Q: What does r2SCAN+rVV10 give for Ca$_2$Cl$_5$Cs (Cmcm)?
A: The D$_{calc}$ is 2.30 g/cm3 and the cohesive energy of the solid is 4.07 eV atom⁻¹.

Q: What does DFT-PBE give for Ti2Ta6O11 (P-3m1)?
A: The magnetic moment is 0.00 μB/atom.

Q: What does DFT-r2SCAN give for Ce2In5Bi (I4/mmm)?
A: The D$_{calc}$ is 8.19 g/cm3, the energy relative to the most stable decomposition products is 10 meV per atom, the cohesive energy of the solid is 3.33 eV atom⁻¹ and the N(E$_F$) is 0.71 per eV per atom.

Q: What does G0W0 from r2SCAN (with r2SCAN's spin-orbit coupling added) give for BaO$_6$Sb$_2$ (P$\bar{3}$1m)?
A: The calculated spin-orbit-corrected G0W0 minimum direct gap is 5.77 eV and the lowest direct bandgap relative to the fundamental bandgap (one-shot GW with spin-orbit interaction) is 0.11 eV.